crystal	space group	case	theory	result
LuYGe2	Pbcm, No. 57	2 + 2 superlattice	r²SCAN+SOC	D(E) averaged from about 0.4 eV below to about 0.4 eV above EF 0.443 states/eV per atom
FeCu3S4	P-43m, No. 215	-	DFT (PBEsol)	D(E) averaged from about 0.4 eV below to about 0.4 eV above EF 0.489 states/eV per atom; spin polarization near the Fermi level 63.21 %; largest local spin magnetic moment μ_spin 2.398 μB; magnetocrystalline anisotropy K per atom (K > 0 for an easy axis) 0.000 meV atom⁻¹; MAE density (easy axis if positive) 0.000 MJ/m³; μ_orb of the most magnetic element 0.009 μB